DFT results

compound & symmetry & system & functional & remark & surface energy [J/m²] \\
\hline
Pd3CuIn2(101) surface & No. 123 & film 9.2 angstroms in thickness & hybrid DFT (HSE06) & doubtful: it includes the strain energy of another functional's geometry & 1.4 \\
MgCdZn3Te5 & Cm & (010) surface, 6.6 Å film & DFT (r2SCAN) & - & 0.3 \\
ScRu2Bi & Fm-3m & (110) surface, 9.1 Å film & rev-vdW-DF2 & doubtful: it includes the strain energy of another functional's geometry & 1.7 \\
Te & Pm-3m & (001) surface, 13.0 Å film & hybrid DFT (HSE06) & doubtful: it includes the strain energy of another functional's geometry & 0.1 \\